Calculated properties

orthorhombic In<sub>2</sub>GaAl<sub>2</sub>Sb<sub>5</sub> in Imm2
functional: hybrid DFT (HSE06)
calculated E<sub>gap</sub>: 1.0 eV

ilmenite-type CaPbO<sub>3</sub> in R-3
functional: TM
volume per atom: 15 Å³ per atom

monoclinic Fe<sub>2</sub>As<sub>2</sub>O<sub>7</sub> in C2/m
functional: DFT (PBEsol)
ρ<sub>calc</sub>: 4.726 g/cm^3
lattice parameter along the a axis: 6.272 Å
c lattice constant: 5.034 Å
angle β between the conventional lattice vectors a and c: 100.5 deg
⟨d<sub>NN</sub>⟩ (Fe site, 6-fold coordination): 2.084 Å

Ga2Al3P3As2 in R3m, +1% biaxial strain in the (0001) plane, other dimensions held
functional: DFT (r2SCAN)
lowest zone-centre optic mode frequency (negative when imaginary): 54.17 cm⁻¹
mean electronic dielectric constant ε<sub>∞</sub>: 8.716
orientationally averaged refractive index in the long-wavelength limit: 2.952

rhombohedral Ga<sub>3</sub>AlN<sub>4</sub> in R3m
functional: hybrid DFT (HSE06)
lattice parameter along the a axis: 3.157 Å
c lattice constant: 30.94 Å
ρ<sub>calc</sub>: 5.449 g/cm^3
average nearest-neighbor distance: 1.922 Å
shortest bond length from Ga to its first coordination sphere: 1.938 Å
longest center-to-vertex distance in the Ga coordination polyhedron: 1.959 Å

tetragonal FeNi<sub>4</sub>Ge<sub>3</sub> in P4/mmm
functional: hybrid DFT (HSE06)
remark: doubtful
E<sub>form</sub>: -0.1 eV per atom

rhombohedral KLuTe<sub>2</sub> in R-3m
functional: DFT-LDA
calculated minimum direct energy gap: 2.026 eV

monoclinic BaSrBi<sub>2</sub>O<sub>2</sub>S<sub>3</sub> in Cm
functional: AM05
calculated minimum direct energy gap: 1.628 eV

rhombohedral AlTe in R3m, at 1.5 GPa
functional: rev-vdW-DF2
volume per atom: 30 Å³ per atom

orthorhombic BaPdPt<sub>2</sub>O<sub>6</sub> in Cmmm
functional: MACE-MPA-0 (machine-learned potential)
remark: without LO-TO splitting
maximum zone-center phonon frequency (no LO-TO splitting): 562 cm⁻¹

Ga5Al3Sb8 in Amm2
functional: DFT (r2SCAN)
volume per atom: 29 Å³ per atom

rhombohedral Cs<sub>2</sub>K<sub>2</sub>BeAs<sub>2</sub> in R-3m
functional: DFT (PBEsol)
elastic constant C<sub>13</sub>: 8.30 GPa
elastic constant C<sub>33</sub>: 34.76 GPa
elastic constant C<sub>44</sub>: 2.41 GPa
polycrystalline Poisson's ratio ν (Hill average): 0.351